compound, symmetry, theory, shear modulus (Hill average) [GPa], Young's modulus (Hill average) [GPa], elastic constant C11 [GPa], elastic constant C12 [GPa], elastic constant C13 [GPa], elastic constant C33 [GPa]
NiFe2Co, P4/mmm, EAM (force field), 45.84, 124.1, 154.7, 136.0, 129.5, 168.5